Computed values

Crystal & Symmetry & Method & Remark & Result \\
\hline
ScTiPd$_2$ & #123 & PET-OMat-S (machine-learned potential) & - & bulk elastic modulus 121 GPa \\
Cd$_2$AsI & #122 & HISS & - & frequency of the lowest Γ-point optical mode (negative values denote imaginary frequencies) 30.09 1/cm \\
BaCa$_2$PAs & #99 & DFT (r2SCAN) & - & highest Gamma-point phonon wavenumber of the calculated cell 320.3 1/cm \\
Cs4IrO4 & C2/m & vdW-DF-C09 & doubtful: it includes the strain energy of another functional's geometry & formation enthalpy -1.52 eV/atom \\
V$_4$FeCo$_5$Al$_2$ & #139 & DFT (r2SCAN) & - & formation enthalpy -0.28 eV/atom \\
InGa$_3$AlP$_5$ & #8 & DFT-LDA & doubtful & effective mass of electrons 0.36 m_e \\
Pb3SSeTe & P3m1 & DFT (r2SCAN) & - & effective mass of electrons 0.39 m_e \\
MgScAlS$_4$ & #74 & DFT (r2SCAN) & - & theoretical density 2.665 g/cm3; mean NN distance 2.361 Å; unit cell dimension a 7.320 Å; cell parameter along the b axis 7.351 Å; unit-cell edge length c 10.40 Å; mean distance d$_{avg}$ of the 4 nearest atoms from the Al site 2.285 Å \\